Calculated properties

Compound  Space group  Case  Theory  Result
BaSn2As2  R-3m  temperature: 600, doping: 20  r2SCAN meta-GGA  two-signed S(600 K) 20 μV/K; electron power factor ratio, most favorable axis to randomly oriented grains 1.09
Na2AuBi  Cmcm  temperature: 600, doping: 19  r2SCAN meta-GGA  two-signed S(600 K) 0 μV/K
Cu2MgHfSe4  Pm, no. 6  temperature: 600, doping: 20  r2SCAN meta-GGA  two-signed S(600 K) 354 μV/K; hole power factor ratio, most favourable axis to randomly oriented grains 1.35
titanium triselenide (TiSe3)  Cmcm, no. 63  temperature: 600, doping: 21  r2SCAN meta-GGA  two-signed S(600 K) 59 μV/K
KTaTe2  P6_3/mmc, no. 194  temperature: 600, bands: hse06, doping: 20  Boltzmann transport in two models of scattering (r²SCAN's bands fitted to HSE06's, with spin-orbit coupling)  two-signed S(600 K) 213 μV/K
Na2CeP2  P-3m1, no. 164  temperature: 600, doping: 21  r2SCAN meta-GGA  two-signed S(600 K) -737 μV/K
α-gallium germanium telluride  -  temperature: 600, doping: 20  GGA-PBEsol  two-signed S(600 K) 4 μV/K
CsPbSb  Cmc2_1, no. 36  temperature: 600, doping: 20  r2SCAN meta-GGA  two-signed S(600 K) 37 μV/K; hole power factor ratio, most favourable axis to randomly oriented grains 1.28